Simulation summary

PBE+D3 run on Ga2SeS (space group P-6m2), Cd substituting for Ga (next to 1 Ga and 3 S), 1 in 16 (remark: doubtful: it includes the strain energy of another functional's geometry) finished: substitution energy = 0.9 eV
PBEsol run on ordered AlP0.5As0.5 (space group R3m), substitutional Sn impurity at the Al site (next to 3 As and 1 P), on 1 of 14 sublattice sites finished: substitution energy = 1.7 eV
PBEsol run on VMoN2 (space group P-3m1), O substituting for N, 1 in 18 finished: substitution energy = -1.1 eV
LDA run on chalcopyrite zinc germanium arsenide (space group I-42d), substitutional S impurity at the As site, on 1 of 16 sublattice sites (remark: doubtful: it includes the strain energy of another functional's geometry) finished: substitution energy = -0.1 eV
LDA run on ordered Ga0.5Al0.5As0.5Sb0.5 (space group Pmm2), substitutional Pb impurity at the Ga site, on 1 of 8 sublattice sites (remark: doubtful: it includes the strain energy of another functional's geometry) finished: substitution energy = 1.1 eV
PET-MAD-S 1.6 (machine-learned potential) run on LaRuSi (space group P4/nmm), substitutional Al impurity at the Si site, on 1 of 8 sublattice sites finished: substitution energy = 0.7 eV
PET-OMat-S (machine-learned potential) run on HgCdSTe (space group P-4m2), P substituting for S, 1 in 8 finished: substitution energy = 1.1 eV
PBEsol run on Pt2Bi3Sb (space group R-3), substitutional Pb impurity at the Sb site, on 1 of 4 sublattice sites finished: substitution energy = 0.6 eV
r2SCAN run on ordered Hf0.5Zr0.5N (space group Pmma), substitutional C impurity at the N site (next to 4 Hf and 2 Zr), on 1 of 16 sublattice sites (remark: doubtful: it includes the strain energy of another functional's geometry) finished: substitution energy = 1.9 eV
PBE run on InGaPAs (space group P3m1), Ge substituting for Ga (next to 4 As), 1 in 9 (remark: doubtful: it includes the strain energy of another functional's geometry) finished: substitution energy = 1.2 eV
r2SCAN run on MgAg2 (space group Immm), substitutional Cu impurity at the Mg site, on 1 of 9 sublattice sites (remark: doubtful: it includes the strain energy of another functional's geometry) finished: substitution energy = 0.9 eV
SevenNet-0 (machine-learned potential) run on ordered Ga0.5Al0.5N (space group Pmc2_1), substitutional Ge impurity at the Al site, on 1 of 8 sublattice sites finished: substitution energy = 2.8 eV
AM05 run on copper aluminum ditelluride (space group I-42d), substitutional Mg impurity at the Al site, on 1 of 8 sublattice sites (remark: doubtful: it includes the strain energy of another functional's geometry) finished: substitution energy = -0.3 eV
PBEsol run on MgCu4Sn (space group F-43m), Al substituting for Mg, 1 in 4 finished: substitution energy = 0.5 eV
r2SCAN run on pyrite-type rhodium ditelluride, substitutional As impurity at the Te site, on 1 of 16 sublattice sites finished: substitution energy = -0.1 eV
BLYP+D3(BJ) run on ordered Sn0.25Ge0.5Si0.25O2 (space group Imm2), substitutional Sb impurity at the Ge site (site 1 of 2), on 1 of 6 sublattice sites (remark: doubtful: it includes the strain energy of another functional's geometry) finished: substitution energy = 2.1 eV
r2SCAN run on Li2RhGa (space group F-43m), substitutional Pd impurity at the Rh site, on 1 of 8 sublattice sites (remark: doubtful) finished: substitution energy = -0.2 eV
PBEsol run on Cd3SSeTe (space group P3m1), substitutional In impurity at the Cd site (site 6 of 6), on 1 of 18 sublattice sites finished: substitution energy = 0.7 eV
SevenNet-l3i5 (machine-learned potential) run on Ag4Br3Cl (space group Pm-3m), Zn substituting for Ag (next to 4 Br and 2 Cl), 1 in 16 finished: substitution energy = -0.7 eV
PBE run on HgAl2S4 (space group I4_1/amd), substitutional Bi impurity at the Hg site, on 1 of 4 sublattice sites (remark: doubtful) finished: substitution energy = 1.5 eV
PBEsol run on Ta6NiZn (space group Pm-3), substitutional Mg impurity at the Zn site, on 1 of 4 sublattice sites finished: substitution energy = 1.1 eV
PBE+D2 run on osbornite (titanium nitride), substitutional Cl impurity at the N site, on 1 of 16 sublattice sites (remark: doubtful: it includes the strain energy of another functional's geometry) finished: substitution energy = 3.9 eV
PBEsol run on KNa2AsO4 (space group I-42m), substitutional Sn impurity at the As site, on 1 of 4 sublattice sites finished: substitution energy = 3.5 eV
r2SCAN run on ordered PtGe0.5Si0.5 (space group Pmc2_1), substitutional Fe impurity at the Pt site (next to 4 Ge, 4 Pt and 2 Si), on 1 of 16 sublattice sites (remark: doubtful: it includes the strain energy of another functional's geometry) finished: substitution energy = 1.0 eV